SrAlB4 (P6/mmm); r2SCAN; net spin moment: 0.0 Bohr magnetons per atom
Ca$_{2}$ZnTe (Fm$\bar{3}$m); r²SCAN+rVV10; net spin moment: 0.1 Bohr magnetons per atom